Computed values

r²SCAN+rVV10 gives Mo-site Pd in 2H-molybdenum(IV) selenide [No. 194] (1 in every 8 substituted) (remark: doubtful) a total spin moment per cell of 0.375 Bohr magnetons and a maximum local spin moment of 0.366 Bohr magnetons.
HISS predicts that a neutral Sn-on-V antisite in VSnS4 [Imma] (36-atom cell) has a total spin moment per cell of 5.045 Bohr magnetons and a maximum local spin moment of 1.828 Bohr magnetons.
r²SCAN+rVV10 gives F-site Br in KFeFCl₂ [No. 123] (1 in every 6 substituted) a total spin moment per cell of 0.000 Bohr magnetons and a maximum local spin moment of 3.470 Bohr magnetons.
HSE06+D3(BJ) gives Ge-site P in La₂GeI₂ [No. 166] (1 in every 7 substituted) (remark: doubtful) a total spin moment per cell of 1 Bohr magnetons.
r²SCAN predicts that a neutral Sc-on-Li antisite defect in LiScPdSn [No. 216] (32-atom supercell) has a total spin moment per cell of 1.986 Bohr magnetons and a maximum local spin moment of 0.680 Bohr magnetons.
AK13 gives Si-site Fe in orthorhombic dibarium silicate [No. 62] (1 in every 4 substituted) a total spin moment per cell of 4.001 Bohr magnetons and a maximum local spin moment of 3.067 Bohr magnetons.
GGA-PBEsol gives a neutral Ge vacancy in KNaGeO₃ [No. 33] (48-atom supercell) a total spin moment per cell of 2 Bohr magnetons and a maximum local spin moment of 0.664 Bohr magnetons.
EV93 gives Ca-site Bi in CaCrF₆ [No. 148] (1 in every 4 substituted) (remark: doubtful: the moment doesn't fit the electron count, so bands are partly filled on this k-mesh) a total spin moment per cell of 4.74 Bohr magnetons and a maximum local spin moment of 2.190 Bohr magnetons.